According to PBEsol, NbSiC2 (P3m1) (-0.75% uniaxial strain along [1-100]) has a lattice constant a of 3.171 Å, a lattice constant c of 16.53 Å, a density of 4.995 g/cm³, a mean distance to the nearest neighbour of 1.952 Å, a shortest distance from Nb to its first shell of neighbours of 2.036 Å and a longest distance from Nb to its first shell of neighbours of 2.160 Å.